[RPBE] Zn at the Σ11 (113)[1-10] STGB in bcc Mo, one segregated atom for every 0.99 nm² of boundary (remark: the same calculation in r2SCAN missed its lab check): energy change on moving the solute from a substitutional site in bulk Mo to the most stable segregation site = -0.54 eV